[transition-state theory on r2SCAN+rVV10 (no better than guessing on published processes)] bare TiN(100) vs. amorphous SiO₂ (4.1 OH nm⁻²), initial uptake of RuO4 after the inhibitor trimethoxy(phenyl)silane (100 Pa; a layer with a one-molecule gap in each cell wherever it stays), at 10 Pa precursor (remark: this method missed its lab check on sticking probabilities; first steps on ideal surfaces, not a film's selectivity; one patch of a glass that a learned potential made; the limits are for a further step that takes 1 s or no time; the slab has a lower form; this approach missed its lab check on selectivity; uptake on TiN(100) may be too high): lower limit of log10 of the uptake rate on TiN(100) over that on SiO2 (150 °C) = 11.3, lower limit of log10 of the uptake rate on TiN(100) over that on SiO2 (250 °C) = 10.0, lower limit of log10 of the uptake rate on TiN(100) over that on SiO2 (350 °C) = 9.1, upper limit of log10 of the uptake rate on TiN(100) over that on SiO2 (150 °C) = 23.4, upper limit of log10 of the uptake rate on TiN(100) over that on SiO2 (250 °C) = 22.0, upper limit of log10 of the uptake rate on TiN(100) over that on SiO2 (350 °C) = 21.1